Calculated properties

Compound & Case & Functional & Remark & Result \\
\hline
gas-phase reaction W(OH)5 → W(OH)4 + OH & - & PBE0-D3(BJ) & not checked against measurements & bond dissociation enthalpy (BDE) at 298 K 396.8 kJ mol⁻¹; ΔrS(298 K, 1 bar) 150 J/(mol K) \\
gas-phase reaction GeMe3(NHiPr) → GeMe3 + NHiPr & - & ωB97M-V//PBE0-D3(BJ) & not checked against measurements & bond dissociation enthalpy (BDE) at 298 K 343.5 kJ mol⁻¹; reaction free energy at 298 K and 1 bar 287 kJ mol⁻¹; reaction free energy at 500 K and 1 bar 247 kJ mol⁻¹; reaction free energy at 700 K and 1 bar 208 kJ mol⁻¹ \\
the gas-phase reaction Si(NEt2)4 → Si(NEt2)3 + NEt2 & - & PBE0-D3(BJ) & not checked against measurements & bond dissociation enthalpy (BDE) at 298 K 383.6 kJ mol⁻¹; ΔrS(298 K, 1 bar) 254 J/(mol K) \\
gas-phase reaction Rh(MeCp)(chd) → Rh(MeCp) + chd & chd: 1,3-cyclohexadiene & CCSD(T)//PBE0-D3(BJ) & not checked against measurements & bond dissociation enthalpy (BDE) at 298 K 363.9 kJ mol⁻¹ \\